Calculated properties

CaPd6In6 (Immm), Pd-site Au (site 2 of 2), 16.7% Au doping by HSE12s => density of states within about 0.4 eV of the Fermi energy 0.401 states/eV per atom
Ti2CuAl (P3m1) by PBEsol => density of states within about 0.4 eV of the Fermi energy 0.923 states/eV per atom